Computed values

According to r2SCAN+rVV10 with HSE06 band edges, the monoclinic Cu2SnS3(010)/cubic LiI(110) interface has a valence offset (film less substrate) of 0.657 eV and a conduction offset (film less substrate) of -3.70 eV.
According to r2SCAN+rVV10 with HSE06 band edges, Cmc21 K2S3(110) on I4/mcm SrS2(100) has a valence offset (film less substrate) of -0.469 eV and a conduction offset (film less substrate) of -0.477 eV.
According to r2SCAN+rVV10 with HSE06 band edges, the orthorhombic K2S3(010)/tetragonal Cu2ZnSnS4(100) interface, coincidence cell 2 has a valence offset (film less substrate) of -0.299 eV and a conduction offset (film less substrate) of 0.739 eV.
According to r2SCAN+rVV10 with HSE06 band edges, the orthorhombic Sr3As4(110)/orthorhombic SrN6(001) interface has a valence offset (film less substrate) of 2.83 eV and a conduction offset (film less substrate) of -0.954 eV.
At the r2SCAN+rVV10 with HSE06 band edges level, P42/mnm SnO2(100) on P42/m PdS(110), fit 2 shows a valence offset (film less substrate) of -1.53 eV and a conduction offset (film less substrate) of 0.437 eV.
At the r2SCAN+rVV10 with HSE06 band edges level, the hexagonal MgTe(11-20)/trigonal CaZn2P2(10-11) interface shows a valence offset (film less substrate) of -0.963 eV and a conduction offset (film less substrate) of 0.653 eV.
At the r2SCAN+rVV10 with HSE06 band edges level, the cubic BeS(100)/cubic ZnS(100) interface, coincidence cell 2 shows a valence offset (film less substrate) of -0.437 eV and a conduction offset (film less substrate) of 0.237 eV.
At the r2SCAN+rVV10 with HSE06 band edges level, the cubic MgS(100)/cubic Si(100) interface shows a valence offset (film less substrate) of -2.30 eV and a conduction offset (film less substrate) of 0.422 eV.
According to r2SCAN+rVV10 with HSE06 band edges, the cubic ZnSe(110)/cubic SrTiO3(100) interface, coincidence cell 3 has a valence offset (film less substrate) of 0.845 eV and a conduction offset (film less substrate) of -0.149 eV.
According to r2SCAN+rVV10 with HSE06 band edges, P21/c Bi2O3(010) on P42/mnm SnO2(101) has a valence offset (film less substrate) of 1.71 eV and a conduction offset (film less substrate) of 1.92 eV.
According to r2SCAN+rVV10 with HSE06 band edges, Pm-3m TlBr(110) on F-43m GaAs(110) has a valence offset (film less substrate) of -1.61 eV and a conduction offset (film less substrate) of -1.07 eV.
At the r2SCAN+rVV10 with HSE06 band edges level, the hexagonal In2Se3(10-10)/cubic GaAs(110) interface shows a valence offset (film less substrate) of -1.00 eV and a conduction offset (film less substrate) of -0.444 eV.
According to r2SCAN+rVV10 with HSE06 band edges, the orthorhombic Bi2GeO5(110)/orthorhombic TlI(111) interface has a valence offset (film less substrate) of -1.15 eV and a conduction offset (film less substrate) of 0.131 eV.
At the r2SCAN+rVV10 with HSE06 band edges level, the cubic GaAs(100)/cubic CaS(100) interface shows a valence offset (film less substrate) of 1.98 eV and a conduction offset (film less substrate) of -0.114 eV.
At the r2SCAN+rVV10 with HSE06 band edges level, the cubic CdTe(110)/tetragonal Cu2S(101) interface, coincidence cell 2 shows a valence offset (film less substrate) of -0.640 eV and a conduction offset (film less substrate) of -0.665 eV.
At the r2SCAN+rVV10 with HSE06 band edges level, the rhombohedral Bi2Se3(0001)/cubic CdS(111)A interface shows a valence offset (film less substrate) of -0.365 eV and a conduction offset (film less substrate) of -2.25 eV.
At the r2SCAN+rVV10 with HSE06 band edges level, the rhombohedral RbLaSe2(0001)/hexagonal MoSe2(0001) interface shows a valence offset (film less substrate) of 0.988 eV and a conduction offset (film less substrate) of 2.46 eV.
According to r2SCAN+rVV10 with HSE06 band edges, I23 Bi12GeO20(100) on I-42m Zr3GeO8(001) has a valence offset (film less substrate) of 0.827 eV and a conduction offset (film less substrate) of -1.52 eV.
At the r2SCAN+rVV10 with HSE06 band edges level, the tetragonal TeO2(100)/cubic NaCl(100) interface shows a valence offset (film less substrate) of 0.382 eV and a conduction offset (film less substrate) of -2.18 eV.
According to r2SCAN+rVV10 with HSE06 band edges, the tetragonal BiOF(001)/rhombohedral BaTiF6(10-10) interface has a valence offset (film less substrate) of 2.91 eV and a conduction offset (film less substrate) of 0.478 eV.
According to r2SCAN+rVV10 with HSE06 band edges, the cubic Ar(100)/rhombohedral CaPtF6(10-11) interface has a valence offset (film less substrate) of -2.53 eV and a conduction offset (film less substrate) of 3.24 eV.
According to r2SCAN+rVV10 with HSE06 band edges, the cubic Na2S(110)/cubic BaS(100) interface has a valence offset (film less substrate) of -0.0986 eV and a conduction offset (film less substrate) of 0.422 eV.
According to r2SCAN+rVV10 with HSE06 band edges, the monoclinic LaTaO4(100)/tetragonal CuInSe2(110) interface has a valence offset (film less substrate) of -3.40 eV and a conduction offset (film less substrate) of 0.860 eV.
According to r2SCAN+rVV10 with HSE06 band edges, Pnma LaGaO3(100) on Pm-3m CsHgF3(110) has a valence offset (film less substrate) of 0.764 eV and a conduction offset (film less substrate) of 3.94 eV.
According to r2SCAN+rVV10 with HSE06 band edges, the cubic BAs(110)/cubic ZnSe(110) interface has a valence offset (film less substrate) of 0.960 eV and a conduction offset (film less substrate) of 0.373 eV.
At the r2SCAN+rVV10 with HSE06 band edges level, the trigonal Ge2As2Te5(0001)/hexagonal SrCuAs(11-20) interface, coincidence cell 2 shows a valence offset (film less substrate) of -0.318 eV and a conduction offset (film less substrate) of -0.391 eV.
At the r2SCAN+rVV10 with HSE06 band edges level, the trigonal La2O3(01-11)/orthorhombic GeSe(100) interface shows a valence offset (film less substrate) of -2.50 eV and a conduction offset (film less substrate) of 1.45 eV.
According to r2SCAN+rVV10 with HSE06 band edges, the hexagonal MoTe2(0001)/orthorhombic ThS2(100) interface has a valence offset (film less substrate) of 1.41 eV and a conduction offset (film less substrate) of 0.967 eV.
According to r2SCAN+rVV10 with HSE06 band edges, R-3m NaInS2(10-14) on F-43m GaAs(110) has a valence offset (film less substrate) of -1.89 eV and a conduction offset (film less substrate) of -0.393 eV.
According to r2SCAN+rVV10 with HSE06 band edges, the orthorhombic Rb2PtS2(001)/cubic Ar(100) interface has a valence offset (film less substrate) of 8.47 eV and a conduction offset (film less substrate) of 0.469 eV.
According to r2SCAN+rVV10 with HSE06 band edges, the orthorhombic SrH2(011)/cubic ZnTe(110) interface has a valence offset (film less substrate) of -1.24 eV and a conduction offset (film less substrate) of 0.933 eV.
At the r2SCAN+rVV10 with HSE06 band edges level, Fm-3m MgO(100) on P63/mmc WSe2(0001) shows a valence offset (film less substrate) of -1.21 eV and a conduction offset (film less substrate) of 4.07 eV.